First-principles data

GGA-PBE gives a nanosheet of ReWS₄ a mean nearest-neighbor separation of 2.400 Å, a thickness t measured between outermost atomic centres of 3.272 Å, a cell parameter a of 3.154 Å, a length of lattice vector b of 5.545 Å and a mean distance d_avg of the 6 nearest atoms from the W site of 2.428 Å.

GGA-PBEsol predicts that a nanosheet of ReMoNb₂SeS₇ has a mean nearest-neighbor separation of 2.411 Å, a thickness t measured between outermost atomic centres of 3.328 Å, a cell parameter a of 3.231 Å, a length of lattice vector b of 11.13 Å and a mean distance d_avg of the 6 nearest atoms from the Nb site of 2.446 Å.